First-principles data

Zr<sub>4</sub>PtZn (I422, no. 97) by r2SCAN -> elastic constant C<sub>11</sub> 174 GPa, elastic constant C<sub>12</sub> 113 GPa, elastic constant C<sub>13</sub> 99.7 GPa, elastic constant C<sub>33</sub> 158 GPa, elastic constant C<sub>44</sub> 35.9 GPa, elastic constant C<sub>66</sub> 8.0 GPa
Zr<sub>3</sub>Fe<sub>2</sub>Cu<sub>2</sub>P<sub>4</sub> (P-3m1, no. 164) by r2SCAN -> ρλ along the worst axis 36.3 ×10⁻¹⁶ Ω m²
Pd<sub>3</sub>In<sub>8</sub>Ga (Pm-3m, no. 221) by r2SCAN -> V/N 22 Å³ per atom
La<sub>3</sub>ScSn<sub>2</sub> (Immm, no. 71) by r2SCAN -> N_5d(E<sub>F</sub>) of La in states/(eV·La atom) 0.75, N_4f(E<sub>F</sub>) of La in states/(eV·La atom) 0.084, N_3d(E<sub>F</sub>) of Sc in states/(eV·Sc atom) 0.99, N_5s(E<sub>F</sub>) of Sn in states/(eV·Sn atom) 0.009, N_5p(E<sub>F</sub>) of Sn in states/(eV·Sn atom) 0.17